Simulation summary

Q: What does DFT (PBEsol) give for Ru$_{2}$Sr$_{3}$O$_{7}$ (space group I4/mmm, #139) (-2.4% (001) biaxial strain, out-of-plane dimension fixed) (remark: doubtful)?
A: The strain energy per atom is 11.35 meV per atom and the average of the two in-plane principal stresses (tension taken as positive) is -7.145 GPa.

Q: What does rVV10 give for C2H6N10S2 (space group P-1) (+1% biaxial strain in the (001) plane)?
A: The strain energy per atom is 0.304 meV per atom and the average of the two in-plane principal stresses (tension taken as positive) is 0.445 GPa.

Q: What does MACE-MPA-0 (machine-learned potential) give for Ni2Ge (space group P4/nmm) (-2% biaxial strain in the (001) plane)?
A: The strain energy per atom is 7.945 meV per atom and the average of the two in-plane principal stresses (tension taken as positive) is -5.258 GPa.

Task: estimate the r²SCAN+D4 result for 87R-SiC (+0.8% (0001) biaxial strain).
Answer: strain energy per atom 2.540 meV per atom and average of the two in-plane principal stresses (tension taken as positive) 4.880 GPa

Q: What does CHGNet 0.3.0 (machine-learned potential) give for rhombohedral BaBiO3 (space group R-3) (-1% uniaxial strain along [0001])?
A: The strain energy per atom is 0.415 meV per atom and the σ$_{uniaxial}$ (tensile > 0) is -0.791 GPa.

Task: estimate the r2SCAN meta-GGA result for ordered In$_{0.5}$Al$_{0.5}$P$_{0.25}$As$_{0.75}$ (space group Cmm2, #35) (-1.5% (001) biaxial strain).
Answer: strain energy per atom 3.696 meV per atom and average of the two in-plane principal stresses (tension taken as positive) -1.612 GPa

Task: estimate the SevenNet-l3i5 (machine-learned potential) result for Al$_{6}$Ag$_{2}$CoRu (space group P3m1, #156) (-1.2% (10$\bar{1}$0) biaxial strain).
Answer: strain energy per atom 3.092 meV per atom and average of the two in-plane principal stresses (tension taken as positive) -2.597 GPa

Task: estimate the CHGNet 0.3.0 (machine-learned potential) result for Ru$_{2}$CaS$_{5}$O (space group Cm, #8) (+2% axial strain in the [100] direction).
Answer: strain energy per atom 1.150 meV per atom and σ$_{uniaxial}$ (tensile > 0) 0.969 GPa

Q: What does DFT (PBEsol) give for MoNb$_{2}$O$_{8}$ (space group Cmm2, #35) (+2% (001) biaxial strain) (remark: doubtful: two programs disagree under PBEsol)?
A: The strain energy per atom is 15.80 meV per atom.

Task: estimate the MEAM (force field) result for AlPd$_{7}$ (space group I4/mmm, #139) (+0.8% (001) biaxial strain).
Answer: strain energy per atom 1.181 meV per atom and average of the two in-plane principal stresses (tension taken as positive) 1.768 GPa

Q: What does DFT (PBEsol) give for ZnCd$_{2}$S$_{2}$Te (space group P3m1, #156) (-0.75% axial strain in the [1$\bar{1}$00] direction)?
A: The strain energy per atom is 0.200 meV per atom and the σ$_{uniaxial}$ (tensile > 0) is -0.311 GPa.

Q: What does DFT (PBEsol) give for La3CuSnSe7 (space group P63) (-1% biaxial strain in the (0001) plane)?
A: The strain energy per atom is 1.388 meV per atom and the average of the two in-plane principal stresses (tension taken as positive) is -0.833 GPa.

Task: estimate the MACE-MPA-0 (machine-learned potential) result for FeMn$_{2}$Ba$_{3}$O$_{9}$ (space group P3m1, #156) (-1.5% (0001) biaxial strain) (remark: doubtful).
Answer: strain energy per atom 4.987 meV per atom and average of the two in-plane principal stresses (tension taken as positive) -4.226 GPa

Task: estimate the PET-OMat-S (machine-learned potential) result for WTiIr2O8 (space group Cmm2) (+1% biaxial strain in the (100) plane, other dimensions held).
Answer: strain energy per atom 3.777 meV per atom and average of the two in-plane principal stresses (tension taken as positive) 5.231 GPa

Task: estimate the DFT (PBEsol) result for AuYOS (space group Cmme, #67) (+1% (001) biaxial strain).
Answer: strain energy per atom 1.624 meV per atom and average of the two in-plane principal stresses (tension taken as positive) 1.586 GPa

Q: What does r2SCAN meta-GGA give for CoPSe (space group P2$_{1}$/c, #14) (-1.2% (100) biaxial strain)?
A: The strain energy per atom is 5.228 meV per atom and the average of the two in-plane principal stresses (tension taken as positive) is -4.661 GPa.